Simulation summary

DD-r2SCANH with spin-orbit coupling predicts that Ca2AlTaO6 (R-3) has a computed E_gap of 6.80 eV.
HSE06 gives InOI (Pmmn) a computed E_gap of 1.97 eV.